Simulation summary

YRu2O6 (11-22) (P-31m, no. 162) by r2SCAN -> specific surface energy 1.27 J/m^2